Simulation summary

DFT-LDA run on Mg4SeTe3 (P3m1), -1.5% biaxial strain in the (0001) plane, other dimensions held finished: lowest optical phonon at the zone centre (negative if imaginary) = 26.31 cm⁻¹, mean electronic relative permittivity = 5.495
DFT-LDA run on In2PSb (R3m), at 8 GPa finished: lowest optical phonon at the zone centre (negative if imaginary) = 18.92 cm⁻¹
PET-MAD-S 1.6 (machine-learned potential) run on SnSi4C5 (R3m), at 3 GPa finished: lowest optical phonon at the zone centre (negative if imaginary) = 101.7 cm⁻¹
DFT-LDA run on Y2BiO2 (I4/mmm), +1.5% biaxial strain in the (001) plane, other dimensions held finished: lowest optical phonon at the zone centre (negative if imaginary) = 57.33 cm⁻¹
rigid-ion Morse (force field) run on Mg5Zn2O7 (C2/m) finished: lowest optical phonon at the zone centre (negative if imaginary) = 174.3 cm⁻¹
revPBE run on Li2CuSb (F-43m), +2% biaxial strain in the (001) plane finished: lowest optical phonon at the zone centre (negative if imaginary) = 106.5 cm⁻¹
PBE+D3(BJ) run on ScSbSe3 (R3m) finished: lowest optical phonon at the zone centre (negative if imaginary) = 58.25 cm⁻¹
PET-OMat-S (machine-learned potential) run on Pt4GeSi (C2/m) finished: lowest optical phonon at the zone centre (negative if imaginary) = 48.51 cm⁻¹
DFT (PBEsol) run on spinel MgGa2O4 (Fd-3m), -3% biaxial strain in the (001) plane, other dimensions held finished: lowest optical phonon at the zone centre (negative if imaginary) = 128.3 cm⁻¹, mean electronic relative permittivity = 3.581, long-wavelength refractive index (mean over directions) = 1.892, birefringence (extraordinary less ordinary index) = 0.004 [lab value: unstrained MgGa2O4 (spinel, Fd-3m): refractive index = 2 (single crystal, at 300 nm, ellipsometry)]
EAM (force field) run on Co2PtNi9 (P4/mmm) finished: lowest optical phonon at the zone centre (negative if imaginary) = 89.54 cm⁻¹
MACE-MPA-0 (machine-learned potential) run on Ta6PtAl (Pm-3) finished: lowest optical phonon at the zone centre (negative if imaginary) = 72.24 cm⁻¹
DFT (PBEsol) run on hexagonal La2O3 (P-3m1), +1.5% biaxial strain in the (10-10) plane, other dimensions held finished: lowest optical phonon at the zone centre (negative if imaginary) = 98.86 cm⁻¹, mean electronic relative permittivity = 4.833, long-wavelength refractive index (mean over directions) = 2.198 [lab value: unstrained La2O3 (P-3m1): electronic permittivity = 4 (from refractive index squared), refractive index = 2]
DFT (PBE) run on Cd2SSe (P3m1), +3% uniaxial strain along [0001] finished: lowest optical phonon at the zone centre (negative if imaginary) = 38.84 cm⁻¹
DFT (PBEsol) run on SrTiN2 (P4/nmm), at 10 GPa finished: lowest optical phonon at the zone centre (negative if imaginary) = 120.3 cm⁻¹
r2SCAN meta-GGA run on L21 TiAlRu2 finished: lowest optical phonon at the zone centre (negative if imaginary) = 192.2 cm⁻¹
DFT (PBE) run on CdSiN2 (R3m), on the lattice of ZnSiN2 finished: lowest optical phonon at the zone centre (negative if imaginary) = 67.72 cm⁻¹